Simulation summary

Formula & Symmetry & Theory & Result \\
\hline
MgCu$_{3}$ & I4/mmm & DFT (r2SCAN) & principal component of the electric field gradient at the magnesium site 0.18 ×10²¹ V/m²; Mg quadrupolar asymmetry parameter η$_{Q}$ 0.00; Mg NQCC (absolute value) 0.860 MHz; highest Mg NQR frequency 0.258 MHz \\
Tl$_{2}$MnInO$_{6}$ & P1 & DFT (r2SCAN) & maximum integrated spin magnetization within an atomic sphere 3.22 μB \\
RuIr$_{5}$Ga$_{6}$ & Immm & DFT (r2SCAN) & ρλ along the worst axis 20.0 ×10⁻¹⁶ Ω m² \\
C$_{3}$H$_{7}$NO$_{5}$ & P2$_{1}$/c & r²SCAN+rVV10 & density of states effective mass for electrons 5.7 m0; electron effective density of states (Nc) at 300 K 3.4e+20 cm^-3; energy difference between the first and second conduction bands 0.00 eV; hole effective mass 7.5 m0; hole DOS mass m$_{dh}$ 13 m0; valence band effective density of states N$_{v}$ at 300 K 1.2e+21 cm^-3 \\
MgNbIrCu & F$\bar{4}$3m & DFT (r2SCAN) & reflectance dip wavelength 500 nm; reflectance at the dip 49 % \\
Sr$_{4}$CaGe$_{3}$ & I4/mcm & DFT (r2SCAN) & real part of the dielectric function at 633 nm 15; imaginary permittivity ε″ at 633 nm 11 \\
Cs$_{2}$NiCrSe$_{4}$ & C2/c & hybrid DFT (HSE06) & calculated energy band gap 1.44 eV \\
FeSb$_{2}$O$_{3}$Br$_{2}$ & P$\bar{1}$ & hybrid DFT (HSE06) & max. abs. magnetic moment per Fe atom (within atomic spheres) 3.42 μB \\
NaCoRuCl$_{6}$ & C2 & r²SCAN+U & Co NQCC (absolute value) 82.1 MHz; highest Co NQR frequency 17.6 MHz; principal component of the electric field gradient at the ruthenium site -21.2 ×10²¹ V/m²; Ru quadrupolar asymmetry parameter η$_{Q}$ 0.02; Ru NQCC (absolute value) 236 MHz; highest Ru NQR frequency 70.8 MHz \\
K$_{2}$LiRh$_{3}$F$_{12}$ & R$\bar{3}$m & DFT (r2SCAN) & Bader volume averaged over K sites 23.5 Å^3; Bader volume averaged over Li sites 2.9 Å^3; Bader volume averaged over Rh sites 12.1 Å^3; Bader volume averaged over F sites 14.5 Å^3 \\
ScUSe$_{3}$ & Cmcm & DFT (r2SCAN) & intraband plasma frequency 0.47 eV; root mean square (RMS) electron velocity on the Fermi surface 1.52 ×10⁵ m/s; electrical resistivity times electron MFP 390 ×10⁻¹⁶ Ω m²; ħω_p,min 0.25 eV; maximum plasma energy ħω_p 0.70 eV; ρλ along the most favorable axis 173 ×10⁻¹⁶ Ω m² \\
La3Ni4Sn2 & C2/m & DFT (r2SCAN) & shear modulus μ 23.1 GPa; elastic modulus 63.3 GPa; Poisson's ratio (μ) 0.37; density 7.63 g/cm^3; bulk modulus under hydrostatic loading 80.6 GPa; A$_{U}$ 1.7 \\
Y$_{3}$In$_{2}$Te$_{6}$ & C2/m & r²SCAN+rVV10 & interband imaginary permittivity ε″ at 3 eV 16; interband imaginary permittivity ε″ at 5 eV 11 \\
Y6As2TeS3 & C2/m & DFT (r2SCAN) & reflectance dip wavelength 610 nm; reflectance at the dip 16 % \\
Ca2FeAgN & P4/mmm & DFT (r2SCAN) & nearest-neighbour Fe–N distance 1.83 Å; nearest-neighbour Ca–N distance 2.53 Å; nearest-neighbour Ca–Ag distance 3.12 Å \\
Mg2RhIrSn4 & Amm2 & DFT (r2SCAN) & number of electrons in occupied 4d states per Rh atom 8.6; barycentre of the filled part of the Rh 4d band referenced to the Fermi energy -2.77 eV; number of electrons in occupied 5d states per Ir atom 8.3; barycentre of the filled part of the Ir 5d band referenced to the Fermi energy -2.92 eV; number of electrons in occupied 5s states per Sn atom 1.4; barycentre of the filled part of the Sn 5s band referenced to the Fermi energy -7.89 eV \\